Calculated properties

1. Ga2InNAs2 (space group P3m1, No. 156): SevenNet-l3i5 (machine-learned potential) bulk modulus B0 63 GPa
2. GaInAsSb (space group R3m, No. 160): MACE-MPA-0 (machine-learned potential) volume per atom 30.2 Å^3/atom